Calculated properties

PbSn2O6 (space group Cm)
functional: r2SCAN
calculated energy band gap: 1.1 eV

wurtzite GeSi, temperature: 300
functional: self-consistent phonons (a learned potential corrected by r2SCAN, on DFT's structure as the potential relaxed it when warm)
minimum static SCPH frequency in the supercell at room temperature with a machine-learned potential corrected to r2SCAN: 41 cm⁻¹
lowest cell-doubling ω_static (SCPH, 300 K, r2SCAN-corrected MLP): 68 cm⁻¹
static SCPH frequency of the lowest zone-center optical mode at room temperature using an r2SCAN-corrected MLIP: 77 cm⁻¹
σ^A (300 K, SCPH, r²SCAN-corrected ML potential): 0.15
equilibrium volume at room temperature (SCPH, r2SCAN-corrected MLIP): 21.44 Å³/atom
vibrational contribution to the free energy at room temperature by SCPH with an interatomic potential corrected to the r2SCAN level: 12.1 meV/atom

DyGa2 (space group P6/mmm, hexagonal)
functional: r2SCAN
ΔHf: -0.8 eV per atom

chalcopyrite LiGaTe2, carriers: holes
functional: PBEsol, with HSE06's band energies
μp along the axis of maximum hole mobility, from full matrix elements: 180 cm² V⁻¹ s⁻¹
ab-plane hole mobility μh for tetragonal, trigonal or hexagonal symmetry: 130 cm² V⁻¹ s⁻¹
mobility of holes in the c direction for tetragonal, trigonal or hexagonal symmetry: 180 cm² V⁻¹ s⁻¹
hole weighted mobility μw (mobility × DOS mass^(3/2)): 44 cm² V⁻¹ s⁻¹
momentum scattering time of holes: 42 fs
absolute value of the Seebeck coefficient S at p = 10¹⁸ cm⁻³ (p-type, same model): 360 μV K⁻¹

Y3Au2 (space group P4/mbm, tetragonal)
functional: r2SCAN, from the optical spectrum
Drude plasma frequency: 2.17 eV

SrGa2SbH2 (space group Cm, monoclinic)
functional: G₀W₀@r2SCAN (with r2SCAN's spin-orbit coupling added)
calculated Eg^dir (G0W0+SOC): 1.31 eV
calculated minimum direct gap minus fundamental gap from G0W0 with spin-orbit coupling: 0.00 eV

LiInSe2 (space group Pna21)
functional: r2SCAN+rVV10
maximum eigenvalue of the hole effective-mass tensor: 1.74 m₀
splitting between the top two valence bands at the VBM: 0.04 eV
closest approach in energy of the next band to the lowest conduction band in the vicinity of the CBM: 0.67 eV
minimum VB1–VB2 splitting over states near the VBM: 0.01 eV

Sr3CdZn5O9 (space group Cc, monoclinic)
functional: a learned potential, harmonic, on a structure that the potential relaxed and DFT didn't
minimum optical mode frequency at Γ from a machine-learning force field (MLFF, imaginary modes negative): 20 cm⁻¹
ML-potential frequency of the top Gamma-point phonon excluding the LO shift: 594 cm⁻¹
lowest cell-doubling zone-boundary phonon frequency (MLIP, imaginary modes shown as negative): 20 cm⁻¹
MLIP minimum phonon frequency ω_min (negative if imaginary, otherwise 0): 0 cm⁻¹
upper limit of the phonon spectrum predicted by an ML potential: 604 cm⁻¹
average vibrational frequency calculated with a machine-learned force field: 290 cm⁻¹

Sc2AlN (space group P63/mmc, hexagonal)
functional: r2SCAN
total magnetic moment per atom: 0.0 Bohr magnetons per atom

AsTeI (space group P3m1)
functional: r2SCAN+D4
calculated lowest direct bandgap: 1.29 eV

PaPS (space group P21/c)
functional: r2SCAN+rVV10
calculated energy band gap: 0.7 eV

ScAuAl (space group Pnma, orthorhombic)
functional: r2SCAN
total magnetic moment per atom: 0.0 Bohr magnetons per atom